SnHg₂ZnTe₄ (R3m) was studied in hybrid DFT (HSE06) (remark: doubtful: it includes the strain energy of another functional's geometry), where its formation energy per atom equals -0.2 eV atom⁻¹. Within hybrid DFT (HSE06), NaInGeS₄ (I4̄) is found to have a formation energy per atom of -0.7 eV atom⁻¹. LaZrNbO6 (P-31c) was studied in SevenNet-l3i5 (machine-learned potential), where its formation energy per atom equals -3.1 eV atom⁻¹. Within DFT (r2SCAN), Cs3Au2I (C2/c) is found to have a formation energy per atom of -0.8 eV atom⁻¹.